- WNb6 (space group C2/m, no. 12): r2SCAN theoretical VBM–CBM gap 0.00 eV
- ZrSeHBr (space group R3m, no. 160): DD-RSH-CAM theoretical VBM–CBM gap 2.66 eV
- C34H22S4 (space group C2/m): HSE06+D3(BJ) theoretical VBM–CBM gap 1.24 eV
- LiScSe2 (space group P3m1, no. 156): HSE06 theoretical VBM–CBM gap 2.39 eV